{"compound": "Ge2Nb", "space_group": "I4/mmm", "system": "(001)-plane biaxial strain: -0.75%", "method": "r²SCAN+D3(BJ)-ATM+SOC", "calculated electronic band gap [eV]": 0.00, "experiment": "unstrained Ge2Nb (CrSi2 type, P6222): band gap 0 eV (metallic, no gap)"}
{"compound": "Al2Cu2HgS5", "space_group": "Cm", "method": "DFT-HSE06", "calculated E_g (direct) [eV]": 1.688}